polar orthorhombic ZrO₂ (space group Pca2_1) with 3.12% of the cations replaced by V and 1.56% of the anions replaced by N, stress-free, one quasi-random Zr31VO63N cell
functional: r2SCAN+rVV10
mean Bader charge on V atoms: 2.19 e
mean Bader charge on Zr atoms: 2.69 e
mean Bader charge on O atoms: -1.34 e
mean Bader charge on N atoms: -1.18 e